First-principles data

Q: What does LDA give for Co2PtAl4 (R3m) (R3m atomic arrangement with 75% mixed pairs)?
A: The D(E) averaged from about 0.4 eV below to about 0.4 eV above EF is 0.453 states/eV per atom.

Q: What does LDA give for GaB5P6 (P3m1) (ε_biax = +3% in the (10-10) plane)?
A: The calculated energy band gap is 0.00 eV.

Task: estimate the r2SCAN+D3(BJ) result for In3GaTe2Se2 (R3m) (ε_biax = -2.4% in the (0001) plane).
Answer: elastic strain energy 9.142 meV/atom and direction-averaged in-plane stress σip (positive for tension) -2.020 GPa

Q: What does HSE06 give for ScTaCo4Ga2 (P-6m2) (remark: doubtful)?
A: The ΔEf is -0.31 eV/atom.

Task: estimate the r²SCAN result for In6AlSb7 (R3m) (ε_[1-100] = -1.5%, uniaxial).
Answer: average volume per atom 34.1 Å3/atom

Task: estimate the SevenNet-0+D3(BJ) (machine-learned potential) result for Ba3ZnSe4 (R-3c) (ε_[0001] = +1.6%, uniaxial).
Answer: elastic strain energy 1.173 meV/atom and uniaxial tensile stress (negative in compression) 0.699 GPa

Q: What does LDA give for Ru9Ni (P-6m2) (remark: doubtful: it includes the strain energy of another functional's geometry)?
A: The ΔEf is 0.05 eV/atom.

Task: estimate the r2SCAN+D3(BJ) result for As10Te3 (R-3m) (P = 3 GPa).
Answer: relative volume variation -6.347 %

Task: estimate the r2SCAN+D3(BJ) result for C2H12F6N6Ti (C2/m) (P = 2 GPa).
Answer: calculated minimum direct energy gap 2.887 eV

Q: What does SevenNet-0 (machine-learned potential) give for ScHfAu4Si2 (Amm2) (remark: doubtful: it relaxed to a cell whose proportions differ from the given one's by over 8%; without LO-TO splitting)?
A: The highest-frequency Γ mode without LO–TO splitting is 290 1/cm.

Q: What does LDA give for α-oxygen (C2/c symmetry prior to optimization)?
A: The largest local spin magnetic moment μ_spin is 0.563 Bohr magnetons.

Q: What does r²SCAN give for SrPd3B (Imma)?
A: The D(E) averaged from about 0.2 eV below to about 0.2 eV above EF is 0.275 states/eV per atom, the Voigt–Reuss–Hill shear modulus is 35.78 GPa, the Young's modulus E in the Hill approximation is 95.21 GPa, the polycrystalline Poisson's ratio ν (Hill average) is 0.330, the longitudinal wave velocity of the polycrystalline aggregate is 4.311 km s⁻¹ and the transverse elastic wave velocity in the polycrystal is 2.170 km s⁻¹.

Q: What does r²SCAN give for Ba3Mn2FeO9 (P3m1) (+1.5% biaxial strain in the (0001) plane, other dimensions held)?
A: The magnetic moment is 0.27 μB/atom.

Q: What does LDA give for HfNi2Sb (Fm-3m)?
A: The ΔEf is -0.46 eV/atom.

Task: estimate the GFN1-xTB (tight binding) result for Pd7Pb (Fm-3m) (at 8 GPa).
Answer: average volume per atom 15.6 Å3/atom

Task: estimate the r²SCAN result for Cd5ZnSSe5 (P3m1) ((0001) biaxial strain, ε∥ = -3%, ε⊥ = 0) (remark: doubtful: two programs disagree under PBEsol).
Answer: elastic strain energy 20.26 meV/atom

Task: estimate the MACE-MPA-0 (machine-learned potential) result for Mn2NiGaN (P4/mmm) (remark: without LO-TO splitting).
Answer: highest-frequency Γ mode without LO–TO splitting 528 1/cm

Task: estimate the GGA-PBEsol result for AuAg4CuSn4 (Pm) (P = 1 GPa).
Answer: D(E) averaged from about 0.2 eV below to about 0.2 eV above EF 0.318 states/eV per atom

Task: estimate the r²SCAN result for MgPb2S2Se (I4mm).
Answer: ΔEf -0.90 eV/atom

Task: estimate the HISS result for GdSiO (C2/m).
Answer: calculated energy band gap 1.28 eV

Q: What does GGA-PBEsol give for InGa3As3Sb (P3m1) (in the InGa3P3Sb lattice)?
A: The C44 is 25.46 GPa, the polycrystalline Poisson's ratio ν (Hill average) is 0.337, the longitudinal wave velocity of the polycrystalline aggregate is 4.647 km s⁻¹, the transverse elastic wave velocity in the polycrystal is 2.302 km s⁻¹ and the Debye temperature (elastic) is 268.8 K.

Q: What does EAM (force field) give for Co3Pd4Ni (Pmm2) (remark: without LO-TO splitting)?
A: The highest-frequency Γ mode without LO–TO splitting is 250 1/cm.

Q: What does HSE06 give for CdZnGe2As4 (I-4) (ε_[001] = -0.8%, uniaxial)?
A: The mean lateral strain ε_lat is 0.265 %.

Task: estimate the HSE06+D3(BJ) result for TaPtS2Se2 (Pm) (remark: doubtful: it includes the strain energy of another functional's geometry).
Answer: ΔEf -0.63 eV/atom

Task: estimate the HSE06+D3 result for C16H8F6O6S2 (P-1) (P = 1 GPa).
Answer: calculated energy band gap 2.64 eV

Task: estimate the SevenNet-0 (machine-learned potential) result for Cd3Hg4Se2Te5 (R3m) (remark: without LO-TO splitting).
Answer: highest-frequency Γ mode without LO–TO splitting 163 1/cm

Task: estimate the GGA-PBEsol result for CoAl2Sn2 (C2/m).
Answer: ΔEf -0.08 eV/atom

Task: estimate the RPA@r2SCAN result for CBrN (I4mm).
Answer: ΔEf 0.46 eV/atom
Experiment gives CBrN (Pmmn) a formation enthalpy of 32.5 kcal/mol, or 0.47 eV/atom (298 K, alkaline hydrolysis calorimetry).

Task: estimate the r²SCAN result for CrCo2 (Cmcm) (-1% biaxial strain in the (001) plane).
Answer: average volume per atom 10.1 Å3/atom

Task: estimate the r²SCAN result for ReMoSe4 (Cmm2).
Answer: D(E) averaged from about 0.2 eV below to about 0.2 eV above EF 0.459 states/eV per atom

Task: estimate the LDA result for Pd2B (I4/mcm) (remark: doubtful: it includes the strain energy of another functional's geometry).
Answer: ΔEf -0.12 eV/atom

Q: What does r2SCAN+D3(BJ) give for TiN2O6F2 (P-3m1)?
A: The ΔEf is -0.86 eV/atom.